formula & symmetry & case & method & result \\
\hline
PdAg$_{5}$ & Cmmm, no. 65 & - & PET-OMAD-S (machine-learned potential) & average volume per atom 16 A^3/atom \\
barium hafnium sulfide & Cmcm, no. 63 & - & MVS & effective mass of electrons 0.51 m_0 \\
TiPd$_{2}$ & I4/mmm, no. 139 & Na substituting for Ti (Na$_{Ti}$), 1 of 9 replaced & PBEsol & energy of substitution 2.9 eV \\
CaPtGa & P-6m2 & neutral Pt vacancy, 36-atom cell & r²SCAN & average displacement of first-nearest-neighbor atoms away from the defect site 0.011 Å; largest atomic shift in the host crystal 0.051 Å \\
(110)-oriented Ta$_{5}$Rh$_{4}$Pt surface & P4/mmm, no. 123 & 4.0 Å thick & r²SCAN & average distance from each atom to its closest neighbor 2.627 Å; geometric slab thickness excluding atomic radii 2.314 Å; min. internuclear distance 2.595 Å \\
HfNb$_{3}$CN$_{2}$ & C2, no. 5 & - & r²SCAN & a-axis lattice constant 6.306 Å; unit-cell edge length b 8.803 Å; lattice parameter c 4.446 Å \\
Ba$_{2}$Ag$_{2}$SeTeF$_{2}$ & P4mm, no. 99 & neutral antisite Ag on the Se sublattice (Ag$_{Se}$), 32 atoms per supercell & r²SCAN & average displacement of first-nearest-neighbor atoms away from the defect site 0.031 Å; largest atomic shift in the host crystal 0.067 Å \\
trichromium dicarbide & Cmcm, no. 63 & Cu substituting for Cr (Cu$_{Cr}$) (site 1 of 2), 1 of 18 replaced & r²SCAN+rVV10 & density of states within about 0.4 eV of the Fermi energy 0.705 states/eV per atom \\